formula & symmetry & system & theory & remark & ¹³C Fermi contact term a [MHz] & axial component b of the carbon-13 hyperfine tensor (A∥ = a + 2b) [MHz] \\
\hline
4H-SiC & P63mc & Zn on Si's site, 4H polytype, charge +1, spin 3/2, on the hexagonal site of Si, about C3v symmetry, nucleus: C with 4 Si at 1.88 to 1.90 Å, 2.95 Å from the atom with the most spin, mean of 3 alike & r²SCAN on HSE06 geometries & in a test radical the isotropic part was over 25% off the all-electron value & 3.65 & 1.66 \\